First-principles data

With r²SCAN, we obtain for NaSr2TcH6 in Fm-3m a mean electron mass of 0.95 m_e.